Calculated properties

Compound	Symmetry	System	Method	Remark	Result
VPt3(0001) surface	P6_3/mmc	4.5 Å slab	HSE06 hybrid DFT	-	computed band gap E_g 0.00 eV
KNa2P	Pmmn	neutral interstitial fluorine, 32-atom supercell, elemental reference states	SevenNet-l3i5+D3(BJ) (machine-learned potential)	-	defect formation energy -4.54 eV
HfZrPd4In2	P-6m2	neutral antisite indium on the palladium sublattice (next to 3 Hf, 3 In, 4 Pd and 1 Zr), periodic cell with 32 atoms	rMS-RPBEl	-	DOS near E_F (about ±0.4 eV) 0.512 states/eV per atom
cadmium(II) oxide(111) surface	Pm-3n	3.6 Å slab	r2SCAN meta-GGA	-	E_vac − E_VBM 6.15 eV
RuRh2Co2	P3m1	gold at the cobalt position (next to 9 Co and 3 Rh), 8.33% Au substitution	DFT (PBEsol)	-	length of lattice vector a 2.644 angstrom; c 20.83 angstrom; ⟨d_NN⟩ (dopant site, 12-fold coordination) 2.632 angstrom; change in average atomic volume 1.621 %
Ag2Al(001) surface	C2/c	4.6 Å slab	r2SCAN meta-GGA	doubtful	DOS near E_F (about ±0.2 eV) 0.371 states/eV per atom
In5Ga3P6Sb2	Fmm2	neutral vacant indium site (next to 4 P), periodic cell with 32 atoms	DFT (PBEsol)	doubtful	total spin magnetic moment of the cell 0.248 μ_B; maximum atom-resolved spin moment 0.018 μ_B
Ta2Sn2S7Se	P3m1	phosphorus at the sulfur position (site 1 of 7), 1/28 substitution	r²SCAN+D3(BJ)	-	DOS near E_F (about ±0.4 eV) 0.325 states/eV per atom
Bi2Se3O10	C2/c	cadmium at the bismuth position, 1/4 substitution	HSE06 hybrid DFT	-	length of lattice vector a 15.76 angstrom; unit cell dimension b 7.845 angstrom; c 8.058 angstrom; ⟨d_NN⟩ (dopant site, 7-fold coordination) 2.420 angstrom; change in average atomic volume -0.938 %
PdAsS	P2_13	-	HSE03	-	DOS near E_F (about ±0.4 eV) 0.379 states/eV per atom
Au8ZnAl2(001) surface	P-1	19.8 Å slab	HSE06 hybrid DFT	doubtful: it includes the strain energy of another functional's geometry	surface formation energy 0.96 J/m2
Be2Hf(11-20) surface	P6/mmm	7.5 Å slab	DFT-LDA	-	work function φ 4.44 eV
CoAu3Al6	P3m1	Cd substituting for Au (next to 7 Al), 1 in 12	optB88-vdW	-	DOS near E_F (about ±0.4 eV) 0.263 states/eV per atom
TaNb3Mo4	Pmmm	-	HSEsol	-	DOS near E_F (about ±0.4 eV) 0.602 states/eV per atom
Rb4GaI5(110) surface	I4	15.9 Å slab	HSE06 hybrid DFT	-	computed band gap E_g 4.03 eV
ε-titanium monoxide	-	cerium at the titanium position (6-fold site), 16.7% Ce substitution	r2SCAN meta-GGA	doubtful: the average over energy may be far from the value at the Fermi level itself, and can even change the other way	DOS near E_F (about ±0.4 eV) 0.576 states/eV per atom